First-principles data

With r2SCAN+rVV10, we obtain for H₂O adsorbed on the Ru(0001)(2×2)-O surface with O in hcp hollows at 1/4 ML (molecularly adsorbed at 0.99 per nm²) a shortest O-Ru bond length between adsorbate and surface of 2.24 angstrom and a largest Δr(O–H) upon adsorption of 0.009 angstrom.